Computed values

[LC-ωPBE-D3(BJ)/SMD//B3LYP-D4] H₃PO₄-induced splitting of Ga(OH)₂(H₂O)-AsH₂ (GaAs model cluster) at its Ga–As bond under aqueous conditions, no further explicit waters, etchant at 1 mol/L, a path on which the metal first binds the new group (remark: this method missed its lab check; no saddle was found, so a constrained structure stands in for it; includes the metal's uptake of water; the metal may hold too few waters): Gibbs energy of the third transition state relative to the separated reactants (Ga-As breaks, 25 °C) = -14.2 kJ/mol
[ωB97M-V/C-PCM//B3LYP-D4] Si–N bond-breaking reaction between NH₂O⁻ and a cluster mimicking silicon nitride (Si(NH₂)₂(OH)-NHSiH₃) under aqueous conditions, associative attack at 1 molar etchant, with 3 more water molecules included explicitly (remark: this method missed its lab check; in ωB97M-V/SMD it lies below a neighboring minimum, so is no barrier from that side): Gibbs energy of the third transition state relative to the separated reactants (Si-N breaks, 25 °C) = 45.1 kJ/mol
[LC-ωPBE-D3(BJ)/SMD//B3LYP-D4] the aqueous cleavage of the Si-Si bond of SiH2-SiH2 in the ring SiH2(SiH2)3 (a cluster model of amorphous silicon) by F⁻, 3 further explicit waters, etchant at 1 mol/L, associative path (remark: this method missed its lab check; no saddle was found, so a constrained structure stands in for it): Gibbs energy of the third transition state relative to the separated reactants (Si-O forms, 25 °C) = 59.6 kJ/mol
[PBE0-D3(BJ)/SMD//B3LYP-D4] the aqueous cleavage of the Si-Sn bond of SiH2(OH)-SnH3 (a cluster model of SiGeSn) by HF2⁻, 3 further explicit waters, etchant at 1 mol/L, direct path with no adduct (remark: this method missed its lab check; in ωB97M-V/SMD it lies below a neighboring minimum, so is no barrier from that side): Gibbs energy of the third transition state relative to the separated reactants (H transfer, 25 °C) = -5.7 kJ/mol
[LC-ωPBE-D3(BJ)/SMD//B3LYP-D4] neutral hydrolysis of the Si–N bond in SiH₂(NH₂)-NHSiH₃ (a cluster model of H-rich nitride or polysilazane) in aqueous solution, associative mechanism, in pure water, 3 extra water molecules treated explicitly (remark: this method missed its lab check; in ωB97M-V/SMD it lies below a neighboring minimum, so is no barrier from that side): Gibbs energy of the third transition state relative to the separated reactants (H transfer, 25 °C) = 16.1 kJ/mol
[LC-ωPBE-D3(BJ)/SMD//B3LYP-D4] HF-induced splitting of SiF₃-OSi(OSiH₃)₃ (SiO₂ model cluster) at its Si–O bond under aqueous conditions, associative attack at 1 molar etchant, with 3 more water molecules included explicitly (remark: this method missed its lab check; in ωB97M-V/SMD it lies below a neighboring minimum, so is no barrier from that side): Gibbs energy of the third transition state relative to the separated reactants (H transfer, 25 °C) = -1.0 kJ/mol
[LC-ωPBE-D3(BJ)/SMD//B3LYP-D4] aqueous H₂O₂ etch step on an oxidized Ta nitride surface (cluster TaO(OH)₂-NHTaO(OH)₂, Ta-N bond broken, O-O bond kept), 3 extra explicit H2O, [etchant] = 1 M, incoming ligand coordinates to the metal first (remark: this method missed its lab check; no saddle was found, so a constrained structure stands in for it; includes the metal's uptake of water; the metal may hold too few waters; forms with a further bridge, which can be much lower, were left out): Gibbs energy of the third transition state relative to the separated reactants (Ta-N breaks, 25 °C) = -65.8 kJ/mol
[PBE0-D3(BJ)/SMD//B3LYP-D4] water-induced Si–Si bond scission in the Si(SiH₃)₂(OH)-SiH₃ cluster model of silicon in aqueous solution, associative mechanism, in pure water, 6 extra water molecules treated explicitly (remark: this method missed its lab check; in ωB97M-V/SMD it lies below a neighboring minimum, so is no barrier from that side): Gibbs energy of the third transition state relative to the separated reactants (H transfer, 25 °C) = 75.7 kJ/mol